{"compound": "LuK3I6", "space_group": "Fm-3m", "method": "PBE", "heat of formation [eV atom⁻¹]": -1.48}
{"compound": "InCuAg", "space_group": "P3m1", "method": "r2SCAN", "remark": "doubtful: it includes the strain energy of another functional's geometry", "heat of formation [eV atom⁻¹]": 0.10}